DFT results

CdGe(As1−xPx)2 (x = 0.625) in I-42d, substitutionally disordered alloy | r2SCAN+rVV10 | mixing energy: 4.3 meV/atom | interaction parameter: 0.036 eV per shared site | density: 5.01 g/cm³ | volume above Vegard's law: -0.1 %
V0.75Sn0.25O2 in Pmma, random alloy | r2SCAN+U (remark: The cell didn't keep the structure that is given, since the atoms of one kind of site moved 0.18 Å together, so its values are those of a distorted form) | mixing energy: 23.9 meV/atom | interaction parameter: 0.382 eV per shared site | net spin moment: 0.25 μB/atom | density: 5.30 g/cm³ | volume above Vegard's law: 0.3 %
Sr3VRuO7 in I4/mmm, random alloy | r2SCAN+U | mixing energy: -7.6 meV/atom | interaction parameter: -0.182 eV per shared site | density: 5.70 g/cm³ | volume above Vegard's law: -0.5 %
La3Ir0.625Ta0.375O7 in Cmcm, random alloy | r²SCAN | mixing energy: 0.3 meV/atom | interaction parameter: 0.014 eV per shared site | density: 7.33 g/cm³ | volume above Vegard's law: 0.4 %
SrxAg1−xO (x = 0.933) in Fm-3m, substitutionally disordered alloy | r²SCAN | mixing energy: 11.0 meV/atom | interaction parameter: 0.353 eV per shared site | net spin moment: 0.03 μB/atom | density: 5.15 g/cm³ | volume above Vegard's law: 0.6 %
Sr4Ir0.75Pd0.25O6 in R-3c, substitutionally disordered alloy | r²SCAN | mixing energy: 0.2 meV/atom | interaction parameter: 0.011 eV per shared site | net spin moment: 0.07 μB/atom | density: 6.30 g/cm³ | volume above Vegard's law: 0.0 %
GdTixGa1−xO3 (x = 0.125) in Pnma, substitutionally disordered alloy | r2SCAN+U | mixing energy: 2.5 meV/atom | interaction parameter: 0.113 eV per shared site | net spin moment: 1.37 μB/atom | density: 7.99 g/cm³ | volume above Vegard's law: 0.1 %
MnxZn1−xPd (x = 0.75) in P4/mmm, substitutionally disordered alloy | r²SCAN | mixing energy: 9.3 meV/atom | interaction parameter: 0.099 eV per shared site | density: 9.36 g/cm³ | volume above Vegard's law: 0.2 %